According to r²SCAN+rVV10, Sn3NbTe5 (Amm2) has a heat of formation of -0.35 eV atom⁻¹.
At the r²SCAN+U+rVV10 level, triclinic Y2BiNiO6 (P1, #1) shows a heat of formation of -2.54 eV atom⁻¹.
At the r²SCAN+U level, rhombohedral AlCrO3 (R-3, #148) shows a heat of formation of -2.87 eV atom⁻¹.
According to r2SCAN, orthorhombic VCu (Cmmm, #65) has a heat of formation of 0.02 eV atom⁻¹.
According to r²SCAN+rVV10, orthorhombic Ag2Zn3SiAs4 (Pmma, #51) has a heat of formation of -0.14 eV atom⁻¹.
At the vdW-DF3-opt2 level, orthorhombic RhSbS3 (Pnma, #62) shows a heat of formation of -0.47 eV atom⁻¹.
At the r²SCAN+rVV10 level, HgGe2Bi2 (Pm) shows a heat of formation of 0.04 eV atom⁻¹.
At the PBE0 level, rhombohedral CrF3 (R-3c, #167) shows a heat of formation of -3.06 eV atom⁻¹. Experiment gives it a formation enthalpy of -1159 kJ/mol (hexagonal, 298 K).